Calculated properties

| crystal | symmetry | system | theory | remark | metastable (+6/+5) defect level above the top of the valence band [eV] | metastable (+5/+4) defect level above the top of the valence band [eV] |
|---|---|---|---|---|---|---|
| monoclinic HfO2 | P21/c | C on O's site next to interstitial Li | DFT (r2SCAN) | C_O–Li_i(+5) may not be converged | 0.28 | 1.81 |